monoclinic PbAg2Br4 in C2/m / DFT (PBEsol) / me*: 0.43 m0
hexagonal GaYO3 in P6_3cm, point defect Se_O (site 3 of 4), 1 in every 18 substituted / hybrid DFT (HSE06) / ΔE_sub: 4.23 eV
cubic yttrium iridate (Y2Ir2O7) in Fd-3m, point defect Sb_Ir, 1 in every 8 substituted / PET-OMat-S (machine-learned potential) / ΔE_sub: -2.20 eV
tetragonal ZnBa3N2O in P4/mmm / HISS / computed Eg (direct): 1.620 eV
cubic ordered Hg0.25Zn0.75S in P-43m, point defect Cd_Hg, 1 in every 4 substituted / DFT (r2SCAN) / ΔE_sub: -1.20 eV
Fe5Pt4Ni in Pmmm / DFT (PBEsol) / V/N: 12.9 Å³/atom
orthorhombic Cu2AgInCo in Cmcm / PBEsol+DMFT / long-time d-shell moment in the paramagnet (maximum over sites): 1.335 Bohr magnetons / max. d-shell μ_inst: 1.736 Bohr magnetons / quasiparticle mass enhancement 1/Z: 4.573
tetragonal SnCd2SiP4(100) surface in I-4, 8.6 Å thick / DFT-LDA / E_vac − E_VBM: 5.22 eV
Ti2Pt3Cu3 in R32, (10-10) surface, 6.1 Å film / DFT (r2SCAN) / density of states within about 0.2 eV of the Fermi energy: 0.705 states/eV per atom
orthorhombic ZnInYS3 in Cmcm, point defect Y_Zn^{0}, cell size N_atoms = 36 / DFT (PBEsol) / maximum local spin moment: 0.111 Bohr magnetons
tetragonal Ru5TaSi4 in P4/mmm / SOGGA (remark: doubtful) / density of states within about 0.2 eV of the Fermi energy: 0.334 states/eV per atom
trigonal Pt2HfS2Se4 in P3m1, point defect V_Se^{0} (site 3 of 4), 36-site supercell, all Δμ = 0 relative to the elemental phases / MACE-MPA-0+D3(BJ) (machine-learned potential) / defect formation enthalpy ΔHf: 2.00 eV
Rh2P2SeS in P21 / DFT (r2SCAN) / formation energy: -0.78 eV atom⁻¹
orthorhombic Cd4Mg2SeTe5 in Pmm2, point defect Au_Mg (site 2 of 2), 1 in every 4 substituted / DFT (r2SCAN) / computed largest spacing between adjacent energy levels near the Fermi level: 1.124 eV / computed energy gap between occupied and unoccupied states: 0.000 eV
monoclinic Zn2HgSSe2(010) surface in Cm, 8.0 Å thick / HISS / computed band-gap energy: 2.71 eV
orthorhombic Ge3C2(110) surface in Imm2, 8.1 Å thick / DFT (PBEsol) / E_vac − E_VBM: 4.59 eV